OH-functionalized amorphous SiO<sub>2</sub> (4.1 groups/nm²), reaction O-H* + Si2Cl6 → O-SiCl3* + SiHCl3 (first ligand exchange; SiCl3 = trichlorosilyl), simulation cell of area 1.45 nm² by transition-state theory on HSE06-D3(BJ)//r2SCAN+rVV10 with a ωB97M-V cluster correction (remark: r2SCAN+rVV10 missed its lab check on barriers; a lower path may exist; one patch of a glass that a learned potential made) → log10 of the number of barrier crossings per second per free site from the gas at 1 Torr and 100 °C -10.9, log10 of the number of barrier crossings per second per free site from the gas at 1 Torr and 200 °C -8.7, log10 of the number of barrier crossings per second per free site from the gas at 1 Torr and 300 °C -7.2, log10 of the number of barrier crossings per second per free site from the gas at 1 Torr and 400 °C -6.2, decadic logarithm of the unimolecular rate constant (s⁻¹) for reaction of the adsorbed complex at 100 °C -9.9, decadic logarithm of the unimolecular rate constant (s⁻¹) for reaction of the adsorbed complex at 200 °C -5.4